According to r²SCAN, Pb3Sn2GeP6 (P31m) has a harmonic mean of the directional hole effective masses of 0.436 m_e. At the MS2 level, InGa5P3Sb3 (Pm) shows a harmonic mean of the directional hole effective masses of 0.125 m_e. At the LDA level, NaLiTa2O6 (R3) (remark: doubtful) shows a harmonic mean of the directional hole effective masses of 2.101 m_e. At the GGA-PBE level, LaBr2Cl (Pm) (remark: doubtful) shows a harmonic mean of the directional hole effective masses of 0.947 m_e. At the GGA-PBEsol level, In2PBr (Pmn2_1) shows a harmonic mean of the directional hole effective masses of 0.389 m_e, a shear modulus (VRH average) of 14.07 GPa, a Hill-averaged Young's modulus of 36.18 GPa, a ν (Hill average) of 0.286 and a v_L (polycrystal) of 2.972 km s⁻¹. According to GLLB-SC, MgCd3S2Se2 (Cm) has a harmonic mean of the directional hole effective masses of 0.385 m_e. According to GGA-PBE, Al3GaSb2As2 (Cmm2) has a harmonic mean of the directional hole effective masses of 0.148 m_e. At the LDA level, a 2D form of GeBi2Te4 (R-3m) (1 monolayer) shows a harmonic mean of the directional hole effective masses of 0.600 m_e. At the GLLB-SC level, WMoS3Te (Pmn21) shows a harmonic mean of the directional hole effective masses of 0.855 m_e. According to LDA, ScNbO4 (Pc) (remark: doubtful) has a harmonic mean of the directional hole effective masses of 4.275 m_e. At the PBE+D3(BJ) level, Tl6Al2Ga4S3Se9 (Cm) (remark: doubtful: the gap is so narrow that the bands may be inverted) shows a harmonic mean of the directional hole effective masses of 0.230 m_e. At the r²SCAN+rVV10 level, Bi4Sb2Te9 (C2/m) shows a harmonic mean of the directional hole effective masses of 0.181 m_e. At the GGA-PBEsol level, YGa2AlN4 (Pm) (remark: doubtful) shows a harmonic mean of the directional hole effective masses of 2.774 m_e. At the GGA-PBE level, Sn3Si2GeO12 (P1) (remark: doubtful) shows a harmonic mean of the directional hole effective masses of 6.268 m_e. At the r²SCAN level, Sn2GeSiO8 (C2) (remark: doubtful) shows a harmonic mean of the directional hole effective masses of 5.997 m_e. According to LDA, I-Cu2WS4 (I-42m) has a harmonic mean of the directional hole effective masses of 0.799 m_e. At the r²SCAN+D3(BJ) level, In4AlGaSe3S3 (Cm) shows a harmonic mean of the directional hole effective masses of 0.445 m_e. According to revTPSS, ZnCdIn4S8 (F-43m) has a harmonic mean of the directional hole effective masses of 0.953 m_e. At the GGA-PBE level, Ag6LiInS4 (I222) shows a harmonic mean of the directional hole effective masses of 1.091 m_e. At the GGA-PBEsol level, Li4ZrTiSi2O10 (P4mm) shows a harmonic mean of the directional hole effective masses of 1.520 m_e and an alloy formation enthalpy from the P4/nmm parent compounds Li2TiSiO5 and Li2ZrSiO5 of 8.979 meV/atom. According to GLLB-SC, a sheet of In2SeS (P3m1) (1 layer) has a harmonic mean of the directional hole effective masses of 4.014 m_e. At the r²SCAN level, Pb2HfTiO6 (I4/m) (remark: doubtful) shows a harmonic mean of the directional hole effective masses of 0.685 m_e. According to GGA-PBE, NbSb3O10 (Cm) (remark: doubtful) has a harmonic mean of the directional hole effective masses of 2.249 m_e. According to LDA, Bi4S3Te3 (Cm) has a harmonic mean of the directional hole effective masses of 0.426 m_e.